Calculated properties

Compound & Case & Functional & Shortest adsorbate-to-substrate Si–Ir bond distance [Å] & Shortest adsorbate-to-substrate H–Ir bond distance [Å] & Shortest adsorbate-to-substrate I–Ir bond distance [Å] & Maximum Si-H bond length within the adsorbate [Å] & Si–I bond length in the adsorbate [Å] \\
\hline
SiH$_2$I adsorbed on Si-terminated IrSi(011) (axes b < a < c) precovered with 8.9 Cl per nm² & 1.57 nm² cell & rev-vdW-DF2 & 2.32 & 1.69 & 2.71 & 1.84 & 2.75 \\